DFT results

Within DFT (PBEsol), AuCo₈ (space group No. 139) is found to have a compression modulus of 227 GPa.

YInSn (space group P3m1) was studied in MACE-MPA-0 (machine-learned potential), where its V/N equals 27.4 A^3/atom.

Within hybrid DFT (HSE06), Sn substituting for Al in NbRu2Al (space group Fm-3m) (1 in 8) is found to have a near-Fermi-level density of states (DOS, window half-width ≈ 0.4 eV) of 0.215 states/eV per atom.

Within hybrid DFT (HSE06), Cu3NiAl6 (space group Amm2) is found to have a V/N of 13.8 A^3/atom.